First-principles data

compound, symmetry, method, result
trigonal Ca2TeF2, "P-3m1, trigonal", GGA-PBEsol, shear modulus (VRH average) 28.69 GPa; E_VRH 72.93 GPa; elastic stiffness constant C11 75.59 GPa; elastic stiffness constant C12 30.38 GPa; elastic stiffness constant C13 41.03 GPa
monoclinic WBaAs3, "C2/m, monoclinic", r²SCAN, a-axis length 17.09 angstrom; lattice parameter b 4.596 angstrom; c lattice constant 7.472 angstrom; volumetric mass density 6.245 g/cm³; mean nearest-neighbour distance 2.603 angstrom; angle β between the conventional lattice vectors a and c 98.42 deg
monoclinic Al3Cu2CoTaScLi, "Pm, monoclinic", GGA-PBEsol, lowest q = 0 optical phonon frequency ν_opt (minus sign if imaginary) 111.1 cm-1
RbLaO2, R-3m, PBEsol0, calculated band gap 5.48 eV